At the r2SCAN+rVV10 level, Zn5Te4S (space group I-4) shows a formation energy of -0.60 eV/atom.

According to vdW-DF-cx, tetragonal Ta3Te2 (space group I4/mmm) has a formation energy of -0.25 eV/atom.

At the r2SCAN level, beta-tin Ge (spin-restricted) shows a formation energy of 0.36 eV/atom.

According to r2SCAN, orthorhombic CuCsO (space group Cmcm) has a formation energy of -1.07 eV/atom.

According to r2SCAN, cubic PbSr3O4 (space group Pm-3m) has a formation energy of -2.52 eV/atom.

According to r2SCAN+rVV10, hexagonal SnNaP (space group P63mc) has a formation energy of -0.39 eV/atom.

According to r2SCAN+U, tetragonal ZrMnLi2O4 (space group I-4m2) has a formation energy of -2.75 eV/atom.

At the r2SCAN+rVV10 level, Li3Hg3Sn (space group R3m) shows a formation energy of -0.31 eV/atom.

According to r2SCAN, ScOsP (space group P-62m) has a formation energy of -1.09 eV/atom.

According to r2SCAN+rVV10, orthorhombic VGa2O4 (space group Imma) has a formation energy of -2.19 eV/atom.

At the r2SCAN+rVV10 level, tetragonal NiCeSb2 (space group P4/nmm) shows a formation energy of -0.80 eV/atom.

According to r2SCAN0, orthorhombic InMg24Ca7O32 (space group Fmmm) has a formation energy of -2.87 eV/atom.